First-principles data

r2SCAN molecular dynamics gives the recoil ejection of Ir from the surface of bare Ir(100) (kick along the outward normal to the Ir atom, which has 8 Ir-Ir bonds to the surface and is outermost, 1.18 nm² cell at 0 K, one trajectory after a recoil of 9.032 eV) an out-of-plane kinetic energy of the iridium atom at 17.32 fs of 7.89 eV, an out-of-plane kinetic energy of the iridium atom at 37.23 fs of 6.63 eV, an out-of-plane kinetic energy of the iridium atom at 59.12 fs of 5.21 eV, an out-of-plane kinetic energy of the iridium atom at 79.94 fs of 3.88 eV, an out-of-plane kinetic energy of the iridium atom at 109.92 fs of 2.48 eV and an out-of-plane kinetic energy of the iridium atom at 145.58 fs of 1.51 eV.